We ran SevenNet-l3i5 (machine-learned potential) on the (100) facet of F5 K2 Na1 O1 Ti1 [I4mm, tetragonal] (8.8 Å thick film) and found that its specific surface energy is 0.39 J/m2.
When the (010) facet of F4 Li1 Mn1 [P2₁/c, monoclinic] (7.0 Å thick film) is calculated with DFT (PBEsol), the specific surface energy is 0.32 J/m2.
We ran HSE12s on the (010) facet of Ni1 P1 S1 [P2₁/c, monoclinic] (10.9 Å thick film) (remark: doubtful: it includes the strain energy of another functional's geometry) and found that its specific surface energy is 0.20 J/m2.
We ran PET-MAD-S 1.6 (machine-learned potential) on the (110) surface of Hf4PdCu [P4/mmm] (4.5 Å film) and found that its specific surface energy is 1.93 J/m2.
We ran DFT-LDA on the (001) surface of rock-salt AgF [Fm-3m] (4.9 Å film) (remark: doubtful: it includes the strain energy of another functional's geometry) and found that its specific surface energy is 0.47 J/m2.
When the (110) surface of Cu5Al4 [I4/mmm] (16.7 Å film) is calculated with hybrid DFT (HSE06) (remark: doubtful: it includes the strain energy of another functional's geometry), the specific surface energy is 1.42 J/m2.
When the (100) facet of Au1 K1 Te2 [P4/mbm, tetragonal] (16.1 Å thick film) is calculated with PET-OMAD-S (machine-learned potential), the specific surface energy is 0.13 J/m2.
When the (10-10) surface of CaPb2Te3 [P-3m1] (11.8 Å film) is calculated with DFT (PBEsol), the specific surface energy is 0.53 J/m2.
When the (001) facet of Ti1 V3 [Cmcm, orthorhombic] (10.5 Å thick film) is calculated with DFT (r2SCAN), the specific surface energy is 2.33 J/m2.
When the (110) facet of XA-type Fe₂CoSi (3.9 Å thick film) is calculated with PBEsol+SOC (remark: doubtful: it includes the strain energy of another functional's geometry), the specific surface energy is 2.61 J/m2.
We ran r2SCAN+SOC on the (10-10) surface of Mg3La3Ir2Au [P-62m] (6.5 Å film) (remark: doubtful: it includes the strain energy of another functional's geometry) and found that its specific surface energy is 1.01 J/m2.
We ran hybrid DFT (HSE06) on the (100) surface of ThRh2B2C [I4/mmm] (7.7 Å film) (remark: doubtful: it includes the strain energy of another functional's geometry) and found that its specific surface energy is 2.33 J/m2.